Ir(111) (clean surface), F atom (in F5W; bonded to W; F-W 1.83 Å; one of 2 alike) of the adsorbed product of the step WF6 → WF5* + F*, adsorbed at a surface density of 0.98 × 10¹⁴ per cm²
functional: r2SCAN ΔSCF on r2SCAN+rVV10 geometries
remark: not checked against measurements; the product may have lower forms
F 1s binding energy shift relative to F bonded to W in gas-phase WF6 (work function of the adsorbate-free surface added): -3.41 eV
F 1s BE shift, initial-state part (adsorbate-free surface WF added, reference: F bonded to W in gas-phase WF6): -0.67 eV
electronic relaxation part of the work-function-corrected fluorine 1s XPS shift vs. F attached to W in WF6 vapour (Φ of the adsorbate-free surface added): -2.74 eV

a free-standing (100) film of 6 cation layers cut from polar orthorhombic (Pca21) HfO2, polar axis c, 1×2 cell, bare, doped with 1 N for O and 1 F for O per 51 Å² cell, dopants in the outermost cation layer
functional: one-shot HSE06 on r2SCAN+rVV10 orbitals and geometries
remark: not checked against measurements
ΔE_sol for host + HF + NH3 → N-doped host + H2O: 0.982 eV per N